Simulation summary

Task: estimate the DFT-r2SCAN result for neutral antisite manganese on the iron sublattice (MnFe) (next to 2 Mn and 6 Si) in MnFeSi (P3m1, No. 156) (36-atom cell) (remark: not the ground state; doubtful).
Answer: mean outward displacement of first-shell atoms from the defect site 0.057 angstrom and maximum change in position of a host atom 0.069 angstrom

Task: estimate the HSE06+D3(BJ) result for a chlorine substitutional on selenium (ClSe) (site 1 of 3) in Hf2Ti2S5Se3 (Pm, No. 6) (1 in 6).
Answer: ΔE_sub -0.58 eV